- Mg₂Ge₂PSb₃ (No. 5): GLLB-SC hole effective mass (harmonic mean over directions) 0.183 mₑ
- SrCaSeS3 (Aem2): r²SCAN hole effective mass (harmonic mean over directions) 0.487 mₑ, Voigt–Reuss–Hill shear modulus 32.27 GPa, Hill-averaged Young's modulus 80.70 GPa, alloy formation enthalpy from the P4/nbm parent compounds SrCaSe₄ and SrCaS₄ 13.81 meV/atom, Poisson's ratio (Hill) 0.250, aggregate compressional wave velocity VP 5.206 km s⁻¹
- ZnPS₃ (No. 2): rVV10 hole effective mass (harmonic mean over directions) 1.112 mₑ
- BiSBr (P21/m), sheet, 5 layers: TASK hole effective mass (harmonic mean over directions) 1.547 mₑ
- Ca₄Bi₃SbSe₈F₄ (No. 107): r²SCAN+D3(BJ) (remark: doubtful: the gap is so narrow that the bands may be inverted) hole effective mass (harmonic mean over directions) 0.067 mₑ
- MgTe (No. 216): r²SCAN hole effective mass (harmonic mean over directions) 0.460 mₑ, maximum zone-centre phonon frequency ω_max of the modelled cell 284.6 cm⁻¹
- AuGaSe2 (I-42m): PBEsol hole effective mass (harmonic mean over directions) 0.500 mₑ, Voigt–Reuss–Hill shear modulus 9.30 GPa, Hill-averaged Young's modulus 25.25 GPa, elastic stiffness coefficient c11 54.17 GPa, elastic stiffness coefficient c12 47.66 GPa
- Al5In2GaSb4As4 (P1): PBEsol+D3(BJ) (remark: doubtful: the gap is so narrow that the bands may be inverted) hole effective mass (harmonic mean over directions) 0.239 mₑ
- HgZn₂S₃ (No. 43): r²SCAN hole effective mass (harmonic mean over directions) 0.354 mₑ
- MgZrTiO₅ (No. 12): rMS-RPBEl (remark: doubtful) hole effective mass (harmonic mean over directions) 1.234 mₑ
- MoO₂Cl₂ (No. 9), 2D sheet, 1L: r²SCAN+rVV10 (remark: doubtful) hole effective mass (harmonic mean over directions) 2.018 mₑ
- RbMgCrBr₆ (No. 149): optPBE-vdW hole effective mass (harmonic mean over directions) 4.856 mₑ, maximum atom-resolved spin moment 2.903 Bohr magnetons